Q: What does ωB97M-V//ωB97X-D3(BJ) give for the gas-phase electron-impact dissociative ionization Al(CF3) + e⁻ → CF3⁺ + Al + 2e⁻ (remark: not checked against measurements)?
A: The thermochemical threshold energy at 0 K is 12.12 eV.

Q: What does transition-state theory on optB88-vdW//r²SCAN+rVV10 give for the reaction [C5H4N]* + Mo(NtBu)2(NMe2)2 → NMe2* + [C5H4N]Mo(NtBu)2(NMe2)* (Mo(NtBu)2(NMe2)2 = bis(tert-butylimido)bis(dimethylamido)molybdenum) at a full inhibitor layer of pyridine (bound by pyridine → C5H4N* + ½ H2; 4.6 per nm²) on Mo(110) (clean surface) (10 Pa gas pressure, 1.54 nm² cell) (remark: not checked against measurements; from a constrained structure, not a true saddle; with estimated vibrations)?
A: The log10 of the rate constant of the reaction from the adsorbed state in s⁻¹ (250 °C) is -41.7.